Computed values

crystal & symmetry & method & remark & formation energy [eV/atom] \\
\hline
Ni4Si3Ge & Pm & DFT (PBEsol) & doubtful: it includes the strain energy of another functional's geometry & -0.52 \\
Cd4Mn2Se3Te3 & Pm & DFT (r2SCAN) & doubtful: it includes the strain energy of another functional's geometry & -0.66 \\
Co2PdMn & P21/m & DFT (r2SCAN) & doubtful: it includes the strain energy of another functional's geometry & 0.18 \\
K2SrH2Br2 & P4/mmm & PBE+D3(BJ) & - & -1.22 \\